Calculated properties

Task: estimate the PBEsol ΔSCF on r²SCAN geometries result for the nitrogen-carbon pair (N_Si–C_i) in diamond cubic Si (charge -1, atom: N with 3 Si at 1.76 to 1.78 Å, part of the defect) (remark: such values missed their lab check; one k-point can split like atoms by about 0.3 eV).
Answer: N 1s core-level binding energy shift relative to substitutional N on the Si site in charge state -1 -0.21 eV

Task: estimate the r²SCAN ΔSCF on r²SCAN+rVV10 geometries result for a C atom (bonded to H and 2 C, and to 3 Mo of the surface) of intact adsorbed Pt(MeCp)Me3 on bare Mo(110) slab (adsorbate coverage of 0.89 per nm²) (remark: not checked against measurements; partly dissociated, with a bond stretched by over 18%).
Answer: core-level C 1s binding-energy shift (relative to C bonded to H, 2 C and Pt in gaseous Pt(MeCp)Me3, 1.41, 1.43 and 2.33 Å from its heavy neighbours, after adding the adsorbate-free surface's work function) -1.19 eV, initial-state part of the C 1s shift (relative to C bonded to H, 2 C and Pt in gaseous Pt(MeCp)Me3, 1.41, 1.43 and 2.33 Å from its heavy neighbours, after adding the adsorbate-free surface's work function) 1.17 eV and final-state (screening) part of the C 1s shift (relative to C bonded to H, 2 C and Pt in gaseous Pt(MeCp)Me3, 1.41, 1.43 and 2.33 Å from its heavy neighbours, after adding the adsorbate-free surface's work function) -2.36 eV

Q: What does r²SCAN+rVV10 give for a Co atom (bonded to 3 C and N, and to Si of the surface) of intact adsorbed Co(CO)3(NO) on clean CoSi2(111) surface with Si–Co–Si trilayer termination (adsorbate coverage of 0.91 per nm²) (remark: at best metastable, as a reacted form is lower)?
A: The minimum bond distance r_min(Co–C) is 1.75 Å, the largest bond length d(Co–C) is 1.80 Å, the cobalt–nitrogen bond length is 1.92 Å, the Co–Si bond length to the surface is 2.35 Å and the height h above the top non-H atom of the adsorbate-free slab is 1.9 Å.

Q: What does transition-state theory on rev-vdW-DF2//r²SCAN+rVV10 give for MoCl5 adsorbed on a full inhibitor layer of methanethiol (bound by MeSH → CH3S* + ½ H2; 6.2 per nm²), less one molecule per cell, on pristine TiN(100) (1.78 nm² periodic slab, gas held at 10 Pa) (remark: not checked against measurements; it binds more strongly between the inhibitors; its electronic state is in doubt; the adsorbed precursor is ionized, so this holds only at about one per cell; with estimated vibrations)?
A: The log10 of the equilibrium fractional coverage by the intact molecule at 400 °C, ignoring reactions is -5.4.